First-principles data

rhombohedral CuPt₃Sc₄ (space group R3̄m) was studied in r2SCAN, where its energy of formation equals -1.1 eV/atom.